CaC4O4 (C2/c) by r²SCAN => density 2.25 g/cm³, cohesive energy 6.11 eV/atom
MoTeSe2 (P-6m2) by r²SCAN+rVV10 => density 6.58 g/cm³, energy above competing phases 142 meV/atom, cohesive energy 3.90 eV/atom, states at Fermi level 0.48 per eV per atom
KTlCl4 (I4_1/a) by optB86b-vdW => density 3.54 g/cm³, energy above competing phases -3 meV/atom
Zn3Se2Br2 (P-4m2) by r²SCAN+rVV10 => density 4.87 g/cm³, energy above competing phases 4 meV/atom, cohesive energy 2.82 eV/atom
AcOBr (P4/nmm) by GGA-PBEsol => density 7.94 g/cm³ [observed: density = 7.89 g/cm³ (PbFCl type, X-ray density from lattice constants, X-ray diffraction)]
ZnSO4 (Cmcm) by r²SCAN+rVV10 => density 4.11 g/cm³, energy above competing phases -65 meV/atom, cohesive energy 4.31 eV/atom [observed: ZnSO4 (Pnma): cohesive energy = 2389 kJ/mol (atomisation enthalpy at 298 K); ZnSO4 (orthorhombic, Pnma): density = 3.8 g/cm³ (298 K)]
ScBC (P-6m2) by r²SCAN+rVV10 => density 4.22 g/cm³, cohesive energy 6.78 eV/atom, states at Fermi level 0.093 per eV per atom
Cs6PtTe2 (Fm-3m) by r²SCAN+rVV10 => density 5.07 g/cm³, energy above competing phases 99 meV/atom, cohesive energy 2.53 eV/atom
Mg2PtCd (Fm-3m) by r²SCAN => density 8.46 g/cm³, energy above competing phases 33 meV/atom, cohesive energy 3.07 eV/atom, states at Fermi level 0.28 per eV per atom
LaI3 (Cmcm) by r²SCAN+D4 => density 5.39 g/cm³, energy above competing phases -183 meV/atom [observed: density = 5.6 g/cm³ (orthorhombic, 298 K)]
Sr2Pd (Pa-3) by r²SCAN => density 4.33 g/cm³, energy above competing phases 32 meV/atom, cohesive energy 2.99 eV/atom, states at Fermi level 0.37 per eV per atom
YAg3Sc2S6 (P-31m) by r²SCAN+rVV10 => density 4.87 g/cm³, cohesive energy 4.85 eV/atom
YCo2Al2C (P4/mmm) by r²SCAN => density 5.51 g/cm³, cohesive energy 5.02 eV/atom, states at Fermi level 0.365 per eV per atom
CsAgO (Cmcm) by GGA-PBEsol => density 4.88 g/cm³ [observed: CsAgO (KAgO type, I-4): density = 5.1 g/cm³ (directly measured density)]
YCoC2 (Amm2) by r²SCAN+rVV10 => density 6.03 g/cm³, energy above competing phases -64 meV/atom, cohesive energy 6.59 eV/atom, states at Fermi level 0.35 per eV per atom
Zr3TiSb2 (P-4m2) by GGA-PBEsol => density 7.47 g/cm³, states at Fermi level 0.56 per eV per atom
CaMgPb2 (P4/mmm) by r²SCAN => density 7.25 g/cm³, energy above competing phases 55 meV/atom, cohesive energy 2.75 eV/atom, states at Fermi level 0.39 per eV per atom
ZnC2H6 (Pnnm) by r²SCAN+rVV10 => density 1.87 g/cm³, energy above competing phases 164 meV/atom, cohesive energy 3.51 eV/atom
LiBa4Ta3O12 (R3m) by GGA-PBEsol => density 7.82 g/cm³
Pd2In3 (P-3m1) by GGA-PBEsol => density 9.44 g/cm³, states at Fermi level 0.28 per eV per atom
Ca3Ga2Ge (Cmcm) by r²SCAN+rVV10 => density 3.63 g/cm³, energy above competing phases 28 meV/atom, cohesive energy 3.44 eV/atom, states at Fermi level 0.42 per eV per atom
HgZn3Te4 (I-42m) by r²SCAN+rVV10 => density 6.36 g/cm³, energy above competing phases 5 meV/atom, cohesive energy 2.41 eV/atom
antiperovskite Sc3InN (Pm-3m) by r²SCAN => density 4.96 g/cm³, energy above competing phases -111 meV/atom, cohesive energy 5.12 eV/atom, states at Fermi level 0.47 per eV per atom
BaPbSn4 (P6/mmm) by r²SCAN => density 7.30 g/cm³, cohesive energy 3.29 eV/atom, states at Fermi level 0.485 per eV per atom